Simulation summary

Task: estimate the r²SCAN+D4 result for Be2HgZnTe4 (space group P3m1) (remark: doubtful: it includes the strain energy of another functional's geometry).
Answer: formation energy -0.35 eV/atom

Q: What does r2SCAN give for Sr2TlInBrCl5 (space group P1)?
A: The formation energy is -2.07 eV/atom.

Q: What does HSE06 give for CuFeSb (space group P4/nmm)?
A: The formation energy is -0.05 eV/atom.

Q: What does PBEsol give for Mg4Cu3Ga (space group P4/mmm)?
A: The formation energy is -0.08 eV/atom.